Simulation summary

r2SCAN gives Pd₆GeSi₂ (#189) a Drude plasma energy ħΩ_p of 4.66 eV, a √⟨v_F²⟩ of 7.91 ×10⁵ m/s, a ρλ of 18.3 ×10⁻¹⁶ Ω m², a smallest intraband plasma frequency of 4.30 eV, a Drude plasma energy (maximum over directions) of 5.29 eV and a ρ × λ (best axis) of 13.9 ×10⁻¹⁶ Ω m².
r2SCAN predicts that Pd₃BBi (#221) has a Drude plasma energy ħΩ_p of 5.02 eV, a √⟨v_F²⟩ of 5.78 ×10⁵ m/s and a ρλ of 12.2 ×10⁻¹⁶ Ω m².
r2SCAN predicts that Ir₄Nb₃Ti (#123) has a Drude plasma energy ħΩ_p of 5.85 eV, a √⟨v_F²⟩ of 5.39 ×10⁵ m/s, a ρλ of 8.62 ×10⁻¹⁶ Ω m², a smallest intraband plasma frequency of 4.48 eV, a Drude plasma energy (maximum over directions) of 6.43 eV and a ρ × λ (best axis) of 7.16 ×10⁻¹⁶ Ω m².
r2SCAN gives VCoRu2 (P4/mmm) a Drude plasma energy ħΩ_p of 5.46 eV, a √⟨v_F²⟩ of 3.94 ×10⁵ m/s, a ρλ of 7.13 ×10⁻¹⁶ Ω m², a smallest intraband plasma frequency of 5.29 eV, a Drude plasma energy (maximum over directions) of 5.78 eV and a ρ × λ (best axis) of 6.17 ×10⁻¹⁶ Ω m².
r2SCAN+rVV10 gives TlGeVTe3 (P21/m) a Drude plasma energy ħΩ_p of 0.47 eV, a √⟨v_F²⟩ of 1.67 ×10⁵ m/s, a ρλ of 490 ×10⁻¹⁶ Ω m², a smallest intraband plasma frequency of 0.25 eV, a Drude plasma energy (maximum over directions) of 0.62 eV and a ρ × λ (best axis) of 346 ×10⁻¹⁶ Ω m².
r2SCAN+rVV10 gives La₂GeS (#141) a Drude plasma energy ħΩ_p of 1.28 eV, a √⟨v_F²⟩ of 2.94 ×10⁵ m/s, a ρλ of 97.9 ×10⁻¹⁶ Ω m², a smallest intraband plasma frequency of 1.28 eV, a Drude plasma energy (maximum over directions) of 1.30 eV and a ρ × λ (best axis) of 94.7 ×10⁻¹⁶ Ω m².
r2SCAN predicts that Ag₂Mg₁₅La₂ (#166) has a Drude plasma energy ħΩ_p of 2.90 eV, a √⟨v_F²⟩ of 3.73 ×10⁵ m/s, a ρλ of 24.2 ×10⁻¹⁶ Ω m², a smallest intraband plasma frequency of 2.55 eV, a Drude plasma energy (maximum over directions) of 3.49 eV and a ρ × λ (best axis) of 17.1 ×10⁻¹⁶ Ω m².
r2SCAN predicts that AlZnAu₆Ba₂ (#166) has a Drude plasma energy ħΩ_p of 4.08 eV, a √⟨v_F²⟩ of 6.41 ×10⁵ m/s, a ρλ of 20.1 ×10⁻¹⁶ Ω m², a smallest intraband plasma frequency of 3.26 eV, a Drude plasma energy (maximum over directions) of 4.43 eV and a ρ × λ (best axis) of 17.2 ×10⁻¹⁶ Ω m².
r2SCAN gives Ga₃Pt₄Ca₂Si (#115) a Drude plasma energy ħΩ_p of 4.03 eV, a √⟨v_F²⟩ of 5.12 ×10⁵ m/s, a ρλ of 16.3 ×10⁻¹⁶ Ω m², a smallest intraband plasma frequency of 2.89 eV, a Drude plasma energy (maximum over directions) of 4.49 eV and a ρ × λ (best axis) of 13.1 ×10⁻¹⁶ Ω m².
r2SCAN gives GdPdSb (P63mc) a Drude plasma energy ħΩ_p of 1.14 eV, a √⟨v_F²⟩ of 3.20 ×10⁵ m/s, a ρλ of 157 ×10⁻¹⁶ Ω m², a smallest intraband plasma frequency of 0.93 eV, a Drude plasma energy (maximum over directions) of 1.24 eV and a ρ × λ (best axis) of 151 ×10⁻¹⁶ Ω m².
r2SCAN predicts that PdIrHf₄ (#124) has a Drude plasma energy ħΩ_p of 2.14 eV, a √⟨v_F²⟩ of 1.86 ×10⁵ m/s, a ρλ of 21.9 ×10⁻¹⁶ Ω m², a smallest intraband plasma frequency of 1.99 eV, a Drude plasma energy (maximum over directions) of 2.42 eV and a ρ × λ (best axis) of 19.3 ×10⁻¹⁶ Ω m².
r2SCAN predicts that GaZnAg₂S₄ (#82) has a Drude plasma energy ħΩ_p of 2.07 eV, a √⟨v_F²⟩ of 2.17 ×10⁵ m/s, a ρλ of 27.6 ×10⁻¹⁶ Ω m², a smallest intraband plasma frequency of 1.93 eV, a Drude plasma energy (maximum over directions) of 2.14 eV and a ρ × λ (best axis) of 24.8 ×10⁻¹⁶ Ω m².
r2SCAN+rVV10 gives Ca2ScZrSb4 (P2/m) a Drude plasma energy ħΩ_p of 2.95 eV, a √⟨v_F²⟩ of 5.93 ×10⁵ m/s, a ρλ of 35.3 ×10⁻¹⁶ Ω m², a smallest intraband plasma frequency of 2.24 eV, a Drude plasma energy (maximum over directions) of 3.26 eV and a ρ × λ (best axis) of 28.4 ×10⁻¹⁶ Ω m².
r2SCAN predicts that Mo₅V₂Nb₅ (#12) has a Drude plasma energy ħΩ_p of 5.93 eV, a √⟨v_F²⟩ of 5.35 ×10⁵ m/s, a ρλ of 8.30 ×10⁻¹⁶ Ω m², a smallest intraband plasma frequency of 5.64 eV, a Drude plasma energy (maximum over directions) of 6.23 eV and a ρ × λ (best axis) of 7.45 ×10⁻¹⁶ Ω m².
r2SCAN+rVV10 predicts that Sn₂HgAs₂ (#166) has a Drude plasma energy ħΩ_p of 5.33 eV, a √⟨v_F²⟩ of 9.87 ×10⁵ m/s, a ρλ of 17.9 ×10⁻¹⁶ Ω m², a smallest intraband plasma frequency of 4.32 eV, a Drude plasma energy (maximum over directions) of 5.77 eV and a ρ × λ (best axis) of 15.7 ×10⁻¹⁶ Ω m².
r2SCAN gives K3NaMg2F9 (P-3m1) a Drude plasma energy ħΩ_p of 0.92 eV, a √⟨v_F²⟩ of 0.77 ×10⁵ m/s, a ρλ of 48.3 ×10⁻¹⁶ Ω m², a smallest intraband plasma frequency of 0.59 eV, a Drude plasma energy (maximum over directions) of 1.05 eV and a ρ × λ (best axis) of 38.2 ×10⁻¹⁶ Ω m².
r2SCAN gives Ti4Fe3Ni (Pmmm) a Drude plasma energy ħΩ_p of 4.51 eV, a √⟨v_F²⟩ of 4.42 ×10⁵ m/s, a ρλ of 11.2 ×10⁻¹⁶ Ω m², a smallest intraband plasma frequency of 4.16 eV, a Drude plasma energy (maximum over directions) of 4.77 eV and a ρ × λ (best axis) of 9.72 ×10⁻¹⁶ Ω m².
r2SCAN+U predicts that PtFeNa₄O₆ (#5) has a Drude plasma energy ħΩ_p of 0.99 eV, a √⟨v_F²⟩ of 0.91 ×10⁵ m/s, a ρλ of 49.2 ×10⁻¹⁶ Ω m², a smallest intraband plasma frequency of 0.88 eV, a Drude plasma energy (maximum over directions) of 1.06 eV and a ρ × λ (best axis) of 44.8 ×10⁻¹⁶ Ω m².
r2SCAN+rVV10 gives GeTaTe₄ (#36) a Drude plasma energy ħΩ_p of 2.10 eV, a √⟨v_F²⟩ of 3.04 ×10⁵ m/s, a ρλ of 37.4 ×10⁻¹⁶ Ω m², a smallest intraband plasma frequency of 1.59 eV, a Drude plasma energy (maximum over directions) of 2.57 eV and a ρ × λ (best axis) of 27.1 ×10⁻¹⁶ Ω m².
r2SCAN predicts that IrLaSiN (#129) has a Drude plasma energy ħΩ_p of 3.84 eV, a √⟨v_F²⟩ of 6.01 ×10⁵ m/s, a ρλ of 20.3 ×10⁻¹⁶ Ω m², a smallest intraband plasma frequency of 3.76 eV, a Drude plasma energy (maximum over directions) of 4.01 eV and a ρ × λ (best axis) of 20.1 ×10⁻¹⁶ Ω m².
r2SCAN predicts that TaZrC₂ (#166) has a Drude plasma energy ħΩ_p of 6.24 eV, a √⟨v_F²⟩ of 8.10 ×10⁵ m/s, a ρλ of 10.6 ×10⁻¹⁶ Ω m², a smallest intraband plasma frequency of 6.06 eV, a Drude plasma energy (maximum over directions) of 6.60 eV and a ρ × λ (best axis) of 9.57 ×10⁻¹⁶ Ω m².
r2SCAN predicts that Zr₄Sc₂N₃S₃ (#15) has a Drude plasma energy ħΩ_p of 3.38 eV, a √⟨v_F²⟩ of 4.12 ×10⁵ m/s, a ρλ of 20.1 ×10⁻¹⁶ Ω m², a smallest intraband plasma frequency of 2.44 eV, a Drude plasma energy (maximum over directions) of 3.90 eV and a ρ × λ (best axis) of 16.0 ×10⁻¹⁶ Ω m².
r2SCAN predicts that Y6Mg2ON (Fm-3m) has a Drude plasma energy ħΩ_p of 2.35 eV, a √⟨v_F²⟩ of 3.27 ×10⁵ m/s and a ρλ of 30.7 ×10⁻¹⁶ Ω m².
r2SCAN predicts that Al₈LaSr₃ (#160) has a Drude plasma energy ħΩ_p of 4.02 eV, a √⟨v_F²⟩ of 6.00 ×10⁵ m/s, a ρλ of 18.9 ×10⁻¹⁶ Ω m², a smallest intraband plasma frequency of 3.66 eV, a Drude plasma energy (maximum over directions) of 4.19 eV and a ρ × λ (best axis) of 17.4 ×10⁻¹⁶ Ω m².